{"formula": "bilayer WSSe in AbA/AbA stacking with the S planes facing (bottom layer Se-W-S, top layer S-W-Se, read upward)", "case": "ε_biaxial = -2%, registry given bottom first, anions in caps", "xc": "LDA", "remark": "not checked against measurements", "energy relative to AbA BcB stacking [meV per unit cell]": 65.11, "interlayer spacing between the facing atomic planes [Å]": 3.663}
{"formula": "bilayer of H-WSeTe (Se-W-Te from the bottom) with its upper layer shifted 7/12 of the cell's long diagonal from AbA AbA stacking", "case": "sites lettered from the bottom, anions in capitals, AbA BcB is at 1/3", "xc": "r2SCAN+rVV10", "remark": "not checked against measurements", "energy relative to AbA BcB stacking [meV per unit cell]": 14.49, "interlayer spacing between the facing atomic planes [Å]": 3.507, "electrostatic potential step (vacuum above minus below) [mV]": 1424.9}
{"formula": "bilayer of H-MoSTe (Te-Mo-S from the bottom) on MoSe2 midway between AbA BcB and AbA CaC stacking", "case": "site order bottom to top, uppercase = anion, coherently strained layers", "xc": "rev-vdW-DF2", "remark": "not checked against measurements; sensitive to the choice of valence shells", "energy relative to AbA BcB stacking [meV per unit cell]": 12.21, "interlayer spacing between the facing atomic planes [Å]": 3.477}